Computed values

Task: estimate the HSE06 result for a hydrogen interstitial defect in α-germanium monoselenide in Pnma.
Answer: distance from the H atom to its nearest neighbour, Ge (charge +1) 1.52 Å and distance from the H atom to its nearest neighbour, Ge (charge -1) 1.76 Å

Q: What does HSE06 give for H on Se's site in GeAsSe in Pnna?
A: The distance from the H atom to its nearest neighbour, Ge (charge +1) is 1.53 Å, the displacement of the H atom from the lattice site (charge +1) is 0.85 Å, the distance from the H atom to its nearest neighbour, Ge (charge 0) is 1.61 Å, the displacement of the H atom from the lattice site (charge 0) is 0.85 Å, the distance from the H atom to its nearest neighbour, Ge (charge -1) is 1.55 Å and the displacement of the H atom from the lattice site (charge -1) is 0.90 Å.